DFT results

[r2SCAN on r2SCAN+rVV10 geometries] (101)-oriented α-cristobalite SiO2 with a single-silanol surface concentration of 4.9 × 10¹⁴ cm⁻², C atom (in C7H13N2Zr; bonded to 3 H and N; one of 2 alike) of the adsorbed product of the step O-Zr(C5H5)(NMe2)2* + NH3 → O-Zr(C5H5)(NH2)(NMe2)* + HNMe2 (earlier: ZrCp(NMe2)3 binds at O-H and loses NMe2 as HNMe2), surface coverage 0.61 nm⁻² (remark: the product may have lower forms): Bader charge of C (ground state) = 0.43 e, Bader charge of C (with the core hole, counting its charge) = -0.72 e, adsorbate's gain of Bader electrons with the core hole (which overstates the charge transfer) = 0.09